Calculated properties

formula & symmetry & case & method & result \\
\hline
tetragonal AlNbO$_{4}$ & I$\bar{4}$m2, #119 & under biaxial strain of -2% in the (001) plane & HSE06+BSE & E$_{B}$ of the lowest-lying direct exciton 0.503 eV; E$_{opt}$ (first bright exciton) 2.533 eV \\
rhombohedral Rb$_{3}$MoO$_{3}$F$_{3}$ & R3, #146 & - & HISS & minimum optical phonon frequency ω$_{min}$ at the Γ point (imaginary modes negative) 62.31 cm^-1 \\
monoclinic AlGa$_{2}$P$_{2}$Sb & Cm, #8 & under biaxial strain of +2% in the (100) plane & QSGW & theoretical bandgap energy 1.8 eV \\
monoclinic ordered AcAl$_{0.5}$In$_{0.5}$Te$_{2}$ & Pm, #6 & - & r2SCAN+SOC & V/N 33 Å^3/atom \\